Computed values

Task: estimate the r2SCAN meta-GGA result for WMoRu6 (P-6m2).
Answer: atomic volume 14.0 Å^3/atom

Task: estimate the r2SCAN meta-GGA result for Eu(BF4)Cl (Pmn21).
Answer: atomic volume 14.3 Å^3/atom

Q: What does r²SCAN+U+rVV10 give for Li2PbMnI6 (R3)?
A: The atomic volume is 33.7 Å^3/atom.

Task: estimate the r²SCAN+rVV10 result for Sr3Pt2Sb4 (C2/m).
Answer: atomic volume 27.4 Å^3/atom